optB88-vdW predicts that Fe4S2TeSe (P4mm, #99) (remark: doubtful: it includes the strain energy of another functional's geometry) has an enthalpy of mixing ΔH_mix from the P4mm end members Fe2SSe and Fe2STe of 0.874 meV per atom.